DFT results

At the mBJ level, Li2VO2N (space group Cmcm) shows a calculated Tran–Blaha modified Becke–Johnson (TB-mBJ) electronic band gap of 2.96 eV.